{"formula": "NbMoPtAl5", "sg": "Pmm2", "xc": "MACE-MPA-0 (machine-learned potential)", "remark": "without LO-TO splitting", "highest zone-center phonon frequency [cm⁻¹]": 367}
{"formula": "Ga4N3P", "sg": "Pm", "xc": "PET-MAD-S 1.6+D3(BJ) (machine-learned potential)", "remark": "without LO-TO splitting", "highest zone-center phonon frequency [cm⁻¹]": 649}
{"formula": "NiFe5", "sg": "P2/m", "xc": "DFT (PBEsol)", "remark": "doubtful; without LO-TO splitting", "highest zone-center phonon frequency [cm⁻¹]": 299}
{"formula": "TiRhAl2", "sg": "P-6m2", "xc": "PET-OMAD-S (machine-learned potential)", "remark": "without LO-TO splitting", "highest zone-center phonon frequency [cm⁻¹]": 361}